Simulation summary

Compound  Theory  Remark  ΔE of reaction with adsorbates at infinite separation [eV]
H-transfer step from adsorbed MoH(CO)₂ to the Mo(110) surface, MoH(CO)₂* → Mo(CO)₂* + H*  rev-vdW-DF2  this method puts whole depositions too far uphill  0.03